Simulation summary

DFT (r2SCAN) predicts that B on Al's site in wurtzite AlN [P63mc] has a displacement of the B atom from the lattice site (charge +1) of 0.53 Å.